formula & space group & theory & heat of formation [eV atom⁻¹] & observed \\
\hline
CrSi$_{2}$O$_{5}$ & #12 & r2SCAN+U & -2.73 & - \\
CdMoTe2 & C2/m & r2SCAN+rVV10 & -0.34 & - \\
MnFeCo2 & Pmm2 & OFR2 & 0.02 & - \\
CuZnV2O6 & P-1 & r2SCAN+U & -1.98 & - \\
Al$_{8}$Ga$_{6}$ZnIrSc$_{16}$ & #225 & PBEsol & -0.55 & - \\
Mn$_{2}$MgScGe$_{2}$ & #99 & r2SCAN & -0.47 & - \\
TiSeF8 & P21/c & r2SCAN+rVV10 & -2.77 & - \\
SnSi6 & P-3m1 & r2SCAN & 0.07 & - \\
InGaO2 & P21/m & r2SCAN & -1.66 & - \\
CdSbAs & I212121 & HSE06+D3 & -0.04 & - \\
TiAl$_{3}$O$_{6}$ & #155 & r2SCAN & -3.21 & - \\
SnGaO$_{2}$ & #12 & r2SCAN+rVV10 & -1.56 & - \\
Y3In5S12 & P2/c & r2SCAN & -1.26 & - \\
olivine-type NiLiPO$_{4}$ & - & HSE06 & -2.22 & - \\
MgBaNa$_{2}$I$_{6}$ & #146 & r2SCAN & -1.53 & - \\
MnCo2Ir & P4/nmm & r2SCAN & -0.12 & - \\
SnZrS$_{4}$ & #11 & r2SCAN+rVV10 & -1.09 & - \\
CuGe$_{2}$Sb$_{2}$ & #6 & r2SCAN+rVV10 & 0.06 & - \\
HfCrO$_{5}$ & #52 & r2SCAN+rVV10 & -2.60 & - \\
AlFe$_{2}$S$_{4}$ & #160 & r2SCAN & -0.78 & - \\
CaTiC & P4/nmm & r2SCAN & -0.22 & - \\
Mg$_{2}$Cu$_{3}$SbO$_{6}$ & #193 & r2SCAN+U & -1.79 & - \\
Ir$_{2}$MnO$_{5}$ & #31 & r2SCAN+U & -1.25 & - \\
Tl$_{2}$S & #164 & r2SCAN+rVV10 & -0.40 & Tl2S (anti-CdI2 type): formation enthalpy = -97 kJ/mol \\
Ba3IrO6 & R-3 & HSE06 & -2.00 & - \\
Fe$_{8}$Co$_{3}$ZnO$_{16}$ & #160 & r2SCAN+U & -1.62 & - \\
SrMnC$_{2}$O$_{6}$ & #149 & r2SCAN+U & -2.16 & - \\
AlAgCa & #187 & r2SCAN & -0.29 & - \\
SrAl3Ge2 & P2/m & r2SCAN & -0.36 & - \\
Fe3Rh4In & I4/mmm & r2SCAN & -0.28 & - \\
BaVSe4 & P1 & r2SCAN & -1.24 & - \\
MoSc$_{2}$N$_{4}$ & #74 & r2SCAN & -1.35 & - \\